hybrid DFT (HSE06) predicts that AgSnSbSe<sub>3</sub> (Pmn2<sub>1</sub>) has a computed energy band gap of 1.43 eV.
DFT (LDA) predicts that rhombohedral perovskite BaTiO<sub>3</sub> has a density ρ of 6.31 g/cm^3. Experiment gives BaTiO3 (P4mm) a density of 6.02 g/cm³ (300 K).